We ran r²SCAN+D3(BJ) on GaBr2I [C2/m] (at 2 gigapascals) (remark: doubtful) and found that its hole conductivity effective mass (directional harmonic mean) is 2.015 mₑ.